Computed values

formula  symmetry  case  theory  isotropic ¹³C hyperfine coupling constant [MHz]  ¹³C anisotropic hyperfine parameter b (A∥ = a + 2b) [MHz]  local spin population from Voronoi analysis [electrons]
4H-SiC  P6_3mc, #186  pair made of interstitial C and an O interstitial, 4H polytype, charge -1, spin 1/2, about Cs symmetry, nucleus: C with 4 Si at 1.83 to 1.94 Å, 3.13 Å from the atom with the most spin, mean of 2 alike  PBEsol on HSE06 geometries  26.8  2.57  0.025